crystal & symmetry & case & theory & remark & result \\
\hline
orthorhombic TiTaGe2Si2 & F222, no. 22 & - & r2SCAN & - & DOS near E_F (about ±0.2 eV) 0.274 states/eV per atom \\
B20 nickel monosilicide & - & +3% [110] uniaxial strain & PBE & - & DOS near E_F (about ±0.2 eV) 0.327 states/eV per atom; energy relative to the unstrained structure 3.336 meV per atom \\
trigonal HfV2C2Si & P3m1, no. 156 & under biaxial strain of -1.2% in the (0001) plane & AM05 & - & DOS near E_F (about ±0.2 eV) 0.675 states/eV per atom \\
monoclinic Bi2Sb & C2/m, no. 12 & - & PBEsol & doubtful & DOS near E_F (about ±0.2 eV) 0.105 states/eV per atom \\